Simulation summary

Within HSE06, the (010) surface of BaMg5Ga2 (space group Immm) (12.2 Å film) is found to have a vacuum work function of 3.23 eV.